Simulation summary

monoclinic Co6Al19 [#12] was studied in MS2, where its formation enthalpy equals -0.3 eV per atom.
Within r2SCANh, trigonal LiAg17In9Al9O36 [#156] is found to have a formation enthalpy of -1.6 eV per atom.
Within r2SCAN meta-GGA, 9R-BaRuO3 [R-3m] is found to have a formation enthalpy of -2.0 eV per atom.
orthorhombic Ba5Sb2O2 [#62] was studied in HSE06 hybrid DFT, where its formation enthalpy equals -1.9 eV per atom.
sulvanite Cu3NbSe4 [P-43m] was studied in r2SCAN+rVV10, where its formation enthalpy equals -0.6 eV per atom.
Within r2SCAN+U+rVV10, monoclinic Li3CrV2O6 [#12] is found to have a formation enthalpy of -2.5 eV per atom.
orthorhombic La2Pb5 [#65] was studied in r2SCAN+rVV10, where its formation enthalpy equals -0.6 eV per atom.
Within r2SCAN meta-GGA, tetragonal Sr10Bi4O3 [#139] is found to have a formation enthalpy of -1.7 eV per atom.
tetragonal Ta3S2 [#139] (spin polarisation off) was studied in r2SCAN+D4, where its formation enthalpy equals -0.8 eV per atom.
tetragonal NiZn15Sn16Sb32 [#81] (spin polarisation off) was studied in HSEsol, where its formation enthalpy equals -0.1 eV per atom.
triclinic Ba7MgW8O32 [#1] was studied in B3LYP, where its formation enthalpy equals -2.9 eV per atom.
Within r2SCAN+rVV10, rhombohedral Mg3In2Se6 [#146] is found to have a formation enthalpy of -1.1 eV per atom.